{"formula": "Bi3AsSe6", "sg": "Cm", "case": "sheet, 1L nanosheet", "xc": "PBE+D3(BJ)", "remark": "doubtful", "E_vac − E_CBM [eV]": 5.01}
{"formula": "Cd3SSe2", "sg": "Imm2", "case": "(100) surface, film thickness 4.3 Å", "xc": "PBE", "E_vac − E_CBM [eV]": 3.89}
{"formula": "chalcopyrite CdGeAs2", "sg": "I-42d", "case": "(110) surface, film thickness 6.3 Å", "xc": "revTPSS", "E_vac − E_CBM [eV]": 4.64}
{"formula": "brookite TiO2", "sg": "Pbca", "case": "(010) surface, 13.9 Å film", "experimental value": "TiO2 (rutile, P42/mnm): electron affinity 4 eV", "xc": "PBE", "E_vac − E_CBM [eV]": 5.46}
{"formula": "In3As2Sb", "sg": "P3m1", "case": "(11-20) surface, 6.6 Å film", "xc": "HSE03", "E_vac − E_CBM [eV]": 4.40}
{"formula": "CdMgS2", "sg": "P3m1", "case": "(11-20) surface, film thickness 6.0 Å", "xc": "LDA", "E_vac − E_CBM [eV]": 3.87}
{"formula": "Ag3PS4", "sg": "Pmn21", "case": "(100) surface, 3.8 Å film", "xc": "LAK", "E_vac − E_CBM [eV]": 3.40}
{"formula": "PbSiCS", "sg": "R3m", "case": "sheet, 1 layer", "xc": "r2SCAN", "remark": "doubtful", "E_vac − E_CBM [eV]": 3.73}
{"formula": "AlGaNP", "sg": "P3m1", "case": "(11-20) surface, film thickness 7.1 Å", "xc": "HSE06", "E_vac − E_CBM [eV]": 3.94}
{"formula": "Sc4SeTe5", "sg": "Cm", "case": "sheet, 2 layers", "xc": "LDA", "E_vac − E_CBM [eV]": 5.26}
{"formula": "GaScN2", "sg": "P3m1", "case": "(11-20) surface, film thickness 5.0 Å", "xc": "LDA", "E_vac − E_CBM [eV]": 3.24}
{"formula": "KAuS", "sg": "Cmcm", "case": "(100) surface, 6.3 Å film", "xc": "r2SCAN", "E_vac − E_CBM [eV]": 2.23}
{"formula": "cuprite (Cu2O)", "case": "(111) surface, film thickness 12.2 Å", "experimental value": "Cu2O (cuprite, Pn-3m): electron affinity 3.3 eV (approximate)", "xc": "PBE", "E_vac − E_CBM [eV]": 4.30}
{"formula": "TiHfO4", "sg": "P-421m", "case": "(100) surface, film thickness 9.5 Å", "xc": "PBE", "E_vac − E_CBM [eV]": 4.61}
{"formula": "Zr8S8Te3Se5", "case": "sheet", "xc": "PBEsol", "E_vac − E_CBM [eV]": 5.10}
{"formula": "PdPtK4", "sg": "R-3m", "case": "(11-20) surface, film thickness 10.7 Å", "xc": "HSE06@PBE", "E_vac − E_CBM [eV]": 1.98}
{"formula": "hexagonal CdSe", "case": "(10-10) surface, film thickness 3.7 Å", "experimental value": "CdSe (P63mc): electron affinity 4.95 eV (approximate value)", "xc": "PBE+D3(BJ)", "E_vac − E_CBM [eV]": 3.77}
{"formula": "TaAs", "sg": "I41md", "case": "(110) surface, film thickness 6.1 Å", "xc": "r2SCAN", "E_vac − E_CBM [eV]": 4.10}
{"formula": "ZrHfO4", "sg": "I-4m2", "case": "(100) surface, film thickness 4.0 Å", "xc": "HSE06@PBE", "E_vac − E_CBM [eV]": 2.29}
{"formula": "BN", "sg": "P-6m2", "case": "sheet, 1 layer", "experimental value": "BN (cubic, F-43m): electron affinity -0.3 eV", "xc": "r²SCAN+rVV10", "E_vac − E_CBM [eV]": 0.86}
{"formula": "Ge2SeS", "case": "sheet", "xc": "PBE", "E_vac − E_CBM [eV]": 3.36}
{"formula": "SnHfO4", "sg": "P21/c", "case": "(001) surface, film thickness 8.0 Å", "xc": "LDA", "E_vac − E_CBM [eV]": 4.68}
{"formula": "vacancy-ordered double perovskite Rb2TeCl6", "case": "(111) surface, film thickness 18.3 Å", "xc": "HSE06@PBE", "E_vac − E_CBM [eV]": 3.25}
{"formula": "In3PAs2", "sg": "P3m1", "case": "(11-20) surface, film thickness 4.3 Å", "xc": "HSE06", "E_vac − E_CBM [eV]": 3.30}